formula  case  theory  remark  result
β-trisilicon tetranitride  Si_N–Mg_Si pair, charge +3, on the N site with 3 Si at 1.73 to 1.74 Å  r2SCAN  the vacancy's electrons may be shared out unevenly  net Bader charge of one nitrogen atom located 3.0 Å from the centre of the defect -2.29 e; q_Bader(N) averaged over 2 atoms 3.1 Å from the defect center -2.31 e; net Bader charge of one nitrogen atom located 3.2 Å from the centre of the defect -2.33 e; net Bader charge of one nitrogen atom located 3.4 Å from the centre of the defect -2.31 e; q_Bader(N) averaged over 2 atoms 3.6 Å from the defect center -2.29 e; net Bader charge of one silicon atom located 4.0 Å from the centre of the defect 3.08 e
GaN(10-10) surface with every topmost Ga capped by one NH₂ and every topmost N by one H  surface N atom (bonded to 2 H, and to C of the adsorbate; accepting an H bond from N, donating an H bond to N; 0.9 Å above the adsorbate-free surface's top heavy atom) beside reacted CO (turned into CH2NO (with NH2 from the slab, on Ga)), coverage 1.01 per nm²  r2SCAN on r2SCAN+rVV10 geometries  other products may be lower  ground-state partial charge on N from Bader analysis -1.36 e; Q_Bader of N (final state, incl. core-hole charge) -1.31 e
bare Ta(110)  N atom (in C6H18N3Ti; bonded to 2 C and Ti) of the adsorbed product of the step Ti(NMe2)4 → Ti(NMe2)3* + NMe2*, coverage 0.81 per nm²  r2SCAN on r2SCAN+rVV10 geometries  the product may have lower forms  ground-state partial charge on N from Bader analysis -1.25 e; Q_Bader of N (final state, incl. core-hole charge) -1.19 e; Bader electron gain ΔN of the adsorbate in response to core ionization (overestimates the transferred charge) 0.78
hydroxylated (0001) surface of hexagonal La₂O₃ with 10.0 OH groups per nm²  N atom (in C7H12NOZr; bonded to 2 C and Zr; accepting an H bond from O) of the adsorbed product of the step O-Zr(C5H5)(NMe2)2* + H2O → O-Zr(C5H5)(NMe2)(OH)* + HNMe2 (earlier: ZrCp(NMe2)3 binds at O-H and loses NMe2 as HNMe2), coverage 0.83 per nm²  r2SCAN on r2SCAN+rVV10 geometries  one of several forms of this termination; the surface is metastable, as it has a lower form; the product may have lower forms  ground-state partial charge on N from Bader analysis -1.27 e